Computed values

Bi1 Ga1 Sb2 Te6 [Cm, no. 8], 2D sheet, 3 ML by HSE03 => ionisation energy 4.97 eV
IrB [P-6m2], (11-20) surface, 7.5 Å film by HSE06 => near-Fermi-level density of states (DOS, window half-width ≈ 0.2 eV) 0.302 states/eV per atom
magnesium orthosilicate [Cmc2$_1$, no. 36], zirconium atom occupying a magnesium lattice site (4-fold site), 1/12 substitution by N12 (remark: doubtful: the moment doesn't fit the electron count, so bands are partly filled on this k-mesh) => total spin moment per cell 1.875 μ_B, maximum site-projected spin moment 1.142 μ_B
As4 Cd1 In4 Se1(11-20) surface [R3m, no. 160], 6.5 Å slab by HSE06 => electron affinity (EA) 4.21 eV
PtSe2Br2, neutral Se vacancy in a sheet, 20-atom cell, from the pure elements by r2SCAN+rVV10 (remark: doubtful: it includes the strain energy of another functional's geometry) => ΔE$_f$ 2.22 eV
La1 Na2 Se4 Y1 [P2/m, no. 10], neutral lanthanum on the yttrium site, 32-atom supercell by r2SCAN => calculated largest gap near E$_F$ 2.393 eV, calculated occupied-unoccupied gap 2.393 eV
CaZn3Ge2 [C2/m], (100) surface, 21.5 Å film by HSE06 => vacuum work function 4.14 eV
Hg3 Te5 Zn2(100) surface [Imm2, no. 44], 8.9 Å slab by LDA (remark: doubtful: it includes the strain energy of another functional's geometry) => surface formation energy 0.30 J/m^2